DFT results

At the rev-vdW-DF2 level, Zr(CH3O)(MeCp)2(CH2) adsorbed on Al-terminated D023-ZrAl3(110) shows a minimum adsorbate–surface Zr–Al distance of 3.05 Å, a minimum adsorbate–surface C–Al distance of 2.04 Å, a minimum adsorbate–surface O–Al distance of 1.88 Å, a longest Zr–C bond in the adsorbed species of 2.62 Å, a longest C-C bond length in the adsorbate of 1.50 Å and an adsorbate Zr–O bond length of 2.23 Å.